Q: What does r²SCAN give for Sn₂GeSiO₈ [C2/m]?
A: The electron effective mass is 0.26 m_e.

Task: estimate the LDA result for Sr2ZrSnO6 [I4/m].
Answer: electron effective mass 0.52 m_e

Q: What does r2SCAN+D3(BJ) give for MgSn5O6 [P4mm] (+1.6% biaxial strain in the (001) plane, other dimensions held)?
A: The electron effective mass is 0.39 m_e.

Task: estimate the PBE+D3(BJ) result for HgClI [P4̄m2] (+1.5% shear, axes [100] and [001]).
Answer: electron effective mass 0.19 m_e

Task: estimate the GLLB-SC result for CuGaSiO4 [I212121] (at 3 GPa).
Answer: electron effective mass 0.43 m_e

Task: estimate the GGA-PBE result for a sheet of PtPdSe₂S₂ (biaxially strained in plane by -0.8%).
Answer: electron effective mass 0.61 m_e

Q: What does GGA-PBEsol give for HfTiSi2O8 [I-4m2] (remark: doubtful)?
A: The electron effective mass is 3.14 m_e.

Task: estimate the PBE+D3(BJ) result for AlB₇N₈ [Imm2] (at a pressure of 2 GPa) (remark: doubtful).
Answer: electron effective mass 0.75 m_e

Task: estimate the GGA-PBE result for a sheet of W3S5Se (+2.25% uniaxial strain along a shortest lattice vector).
Answer: electron effective mass 0.29 m_e

Task: estimate the LAK result for Hf₂ZrSiO₈ [Cmmm].
Answer: electron effective mass 1.09 m_e

Task: estimate the SCAN result for PbZrS3 [P4mm] (remark: doubtful).
Answer: electron effective mass 0.50 m_e

Task: estimate the GGA-PBE result for GeSi₅N₈ [I4̄].
Answer: electron effective mass 0.74 m_e